Computed values

Q: What does rev-vdW-DF2 give for GaAs5 in #9 (at 8 GPa)?
A: The theoretical density is 6.522 g/cm³, the mean nearest-neighbour distance is 2.493 Å, the smallest first-neighbour distance of gallium is 2.549 Å, the largest Ga–ligand distance in the first coordination shell is 2.616 Å and the volumetric strain is -20.27 %.